Simulation summary

Q: What does r²SCAN give for FeInMg₃N₄ in P2₁/c?
A: The calculated density is 4.56 g/cm3, the energy relative to competing phases is 23 meV per atom and the atomisation energy per atom is 4.04 eV/atom.

Q: What does r²SCAN+U give for Fe₄MnO₈Ra in P31c?
A: The bulk modulus is 139 GPa.

Q: What does r²SCAN give for Ge₃Zr in I4/mmm?
A: The net magnetization is 0.00 μ_B/atom.

Task: estimate the r²SCAN result for Y2Rh3Pt3B4 in P6/mmm.
Answer: net magnetization 0.00 μ_B/atom

Task: estimate the r²SCAN result for AlHf₃N₅ in Pm.
Answer: computed lowest direct bandgap 1.30 eV

Task: estimate the r²SCAN result for F₆KNaTi in P4/nmm.
Answer: volume per atom 15.8 Å^3/atom

Task: estimate the r²SCAN+rVV10 result for Lu₂O₄Sn in Pmmn.
Answer: volume per atom 15.1 Å^3/atom

Q: What does r²SCAN give for the (100) surface of Ti5NbNi4 in P4/m (no spin)?
A: The surface formation energy is 2.28 J/m².

Q: What does anisotropic Eliashberg theory in r²SCAN give for CoPdAs in P-62m?
A: The superconducting transition temperature from anisotropic Eliashberg theory with the r2SCAN functional is 0.0 K.

Task: estimate the G0W0 with spin-orbit coupling result for Ge₃Ir₂Te₃ in R3̄.
Answer: computed energy band gap 1.34 eV

Q: What does r²SCAN give for FeMoSi in Cmcm?
A: The net magnetization is 0.00 μ_B/atom.

Task: estimate the r²SCAN result for MgMoO in Ima2.
Answer: net magnetization 0.07 μ_B/atom

Task: estimate the PBEsol+DMFT at 600 K with a fixed double counting, paramagnetic result for Mn2FeB2 in P4/mbm (double counting: fixed, bands: pbesol, kelvin: 600).
Answer: energy gap from paramagnetic DMFT 0.0 eV, DMFT quasiparticle mass enhancement m*/mb 3.36, γ_DMFT per f.u. 86.7 mJ/(mol K²), long-lived local magnetic moment (DMFT) 1.37 μ_B and instantaneous local moment from dynamical mean-field theory 2.32 μ_B

Q: What does r²SCAN+rVV10 give for Zn3Te2Se in Cc?
A: The net magnetization is 0.00 μ_B/atom.

Task: estimate the r²SCAN result for the (101̄) AsGaMn₂Ni₂ surface in P2₁/m.
Answer: surface formation energy 1.22 J/m²

Task: estimate the r²SCAN+rVV10 result for Se₂Te₃Zn₅ in P1.
Answer: enthalpy of formation -0.64 eV/atom